Computed values

Crystal  Space group  Case  Functional  Remark  Quadrupole coupling eQVzz/h of ⁹¹Zr [MHz]
monoclinic zirconium(IV) oxide  P21/c  Cu_Zr, charge +1, spin 1, about C1 symmetry, nucleus: Zr with 7 O at 2.07 to 2.19 Å, 4.46 Å from the atom with the most spin  DD-PBE0 on HSE06 geometries  not checked against measurements; a lower, rearranged state exists  -43.7